| Compound | Space group | System | Functional | Remark | Result |
|---|---|---|---|---|---|
| HfNbSn | I4/mmm | (100) surface, 8.0 Å film | PET-OMat-S (machine-learned potential) | - | E_surf 1.70 J/m² |
| Ta4NbWP6 | No. 44 | neutral P-site vacancy (next to 1 Nb and 5 Ta), 36-atom cell | PBEsol | - | average DOS within approximately ±0.4 eV of the Fermi level 0.352 states/eV per atom |
| ordered Mg0.5Hg0.5S(010) slab | No. 8 | 9.4 Å film | PBEsol | doubtful: the cell's symmetry or starting geometry may have kept it from a lower structure | E_surf 0.43 J/m² |
| InNbO4 | No. 13 | Li on the In site, 1 in 8 | r2SCAN+rVV10 | - | total spin moment per cell 2 μB; largest atomic spin magnetic moment 0.641 μB |
| ordered HfTe1.5Se1.5 | No. 6 | - | r2SCAN+D3(BJ) | - | formation energy per atom -0.94 eV per atom |
| BaSn3 | No. 139 | - | MACE-MPA-0 (machine-learned potential) | - | bulk modulus 35 GPa |
| NbAu2 | No. 191 | Ti on the Au site, 1 in 18 | HISS | doubtful | total spin moment per cell 3.951 μB |
| Ga2AlN3 | No. 115 | neutral Ga-site vacancy (site 1 of 3), 48-atom cell, from the pure elements | PET-OMat-S (machine-learned potential) | doubtful: the cell, or its vacuum, may be too small for this result | formation enthalpy 6.45 eV |